First-principles data

hydrogenated amorphous SiCN with 39 atomic percent hydrogen (simulated as Si36N22C28H54), reaction Si-CH3 + HCl → Si-Cl + CH4 of one molecule with one Si-CH3 bond, at one 1.87 Å bond picked as typical, with the attacked Si bonded to 4 C, and the leaving C to 3 H and 1 Si at angles of 111°, 111° and 112° to the bond | r2SCAN on r2SCAN+rVV10 geometries (remark: not checked against measurements; the glass is a bond-switching model) | reactant complex energy with respect to the isolated molecule and the empty glass -0.35 eV